| formula | symmetry | theory | result | lab value |
|---|---|---|---|---|
| tetragonal potassium mercury tin telluride (K2HgSnTe4) | I-42m | HSE06 hybrid DFT | calculated least direct gap 1.58 eV; calculated band gap with spin-orbit coupling 1.10 eV; density 5.31 g/cm³; energy above competing phases -8 meV/atom | - |
| monoclinic gallium ruthenium oxide (GaRuO4) | P2_1/c | r2SCAN meta-GGA | calculated least direct gap 0.55 eV | - |
| tetragonal barium lutetium oxide (Ba3Lu2O6) | I4/mmm | HSE06 hybrid DFT | calculated least direct gap 3.87 eV; calculated band gap with spin-orbit coupling 3.87 eV | - |
| farringtonite trimagnesium phosphate | P2_1/c | HSE06 hybrid DFT | calculated least direct gap 7.12 eV; density 2.73 g/cm³; energy above competing phases -69 meV/atom | density 2.74 g/cm³ (farringtonite, measured specific gravity) |
| tetragonal indium aluminum phosphide (In2AlP3) | I-4m2 | HSE06 hybrid DFT | calculated least direct gap 2.16 eV; calculated band gap with spin-orbit coupling 2.13 eV | - |
| orthorhombic silver bismuth oxide (Ag4Bi2O5) | Pnna | HSE06 hybrid DFT | calculated least direct gap 2.91 eV | - |
| Cu2ZnSnSe2S2 | C2 | HSE06 hybrid DFT | calculated least direct gap 0.88 eV; calculated band gap with spin-orbit coupling 0.85 eV | - |
| rhombohedral TlBiSe2 (thallium bismuth selenide) | R-3m | HSE06 hybrid DFT | calculated least direct gap 0.50 eV | - |
| orthorhombic scandium indium sulfide (ScInS3) | Fddd | HSE06 hybrid DFT | calculated least direct gap 2.54 eV; calculated band gap with spin-orbit coupling 2.36 eV | - |
| rhombohedral lanthanum manganese rhodium oxide (LaMn3Rh4O12) | R-3 | HSE06 hybrid DFT | calculated least direct gap 2.52 eV; density 7.19 g/cm³ | - |
| tetragonal In4As3P | I-42m | HSE06 hybrid DFT | calculated least direct gap 0.67 eV; calculated band gap with spin-orbit coupling 0.57 eV | - |
| orthorhombic magnesium niobium nitride (Mg2NbN3) | Cmc2_1 | HSE06 hybrid DFT | calculated least direct gap 3.96 eV | - |
| monoclinic strontium lanthanum oxide (Sr2La2O5) | C2/c | HSE06 hybrid DFT | calculated least direct gap 4.61 eV | - |
| Mg3CdS4 | P-43m | HSE06 hybrid DFT | calculated least direct gap 3.77 eV | - |
| orthorhombic barium cadmium selenide (BaCdSe2) | Pnma | HSE06 hybrid DFT | calculated least direct gap 2.07 eV; calculated band gap with spin-orbit coupling 2.05 eV | - |
| Sr6GeO8 | Fm-3m | HSE06 hybrid DFT | calculated least direct gap 3.35 eV | - |